| compound | space group | theory | result | experiment |
|---|---|---|---|---|
| tetragonal Cu$_{3}$AgZn$_{4}$ | I4/mmm, no. 139 | r2SCAN | density 8.77 g/cm³; cohesive energy 2.62 eV/atom; states at Fermi level 0.241 per eV per atom | - |
| tetragonal LiMg$_{4}$Cd$_{2}$Ga | I4/mcm, no. 140 | r2SCAN | density 4.08 g/cm³; cohesive energy 1.81 eV/atom; states at Fermi level 0.337 per eV per atom | - |
| tetragonal Rb$_{5}$PdO$_{2}$Te | P4/mmm, no. 123 | r2SCAN+rVV10 | density 3.89 g/cm³; energy above competing phases 14 meV/atom; cohesive energy 2.97 eV/atom | - |
| tetragonal Ag$_{2}$Au$_{3}$ | P4/m, no. 83 | r2SCAN | density 15.39 g/cm³; energy above competing phases -1 meV/atom; cohesive energy 3.25 eV/atom; states at Fermi level 0.25 per eV per atom | - |
| hexagonal La$_{3}$BeTiS$_{7}$ | P6$_{3}$, no. 173 | r2SCAN | density 4.30 g/cm³; energy above competing phases 33 meV/atom; cohesive energy 5.50 eV/atom | - |
| monoclinic Ag$_{2}$Mg$_{2}$Fe(PO$_{4}$)$_{3}$ | C2/c, no. 15 | r2SCAN+U | density 4.58 g/cm³; energy above competing phases -1 meV/atom | - |
| chalcopyrite ZnGeAs2 | I-42d | r2SCAN+rVV10 | density 5.37 g/cm³; energy above competing phases -65 meV/atom; cohesive energy 3.18 eV/atom | density 5.32 g/cm³ (chalcopyrite) |
| tetragonal Pa$_{2}$SnN$_{2}$ | I4/mmm, no. 139 | r2SCAN | density 10.53 g/cm³; energy above competing phases -86 meV/atom; cohesive energy 6.67 eV/atom; states at Fermi level 0.234 per eV per atom | - |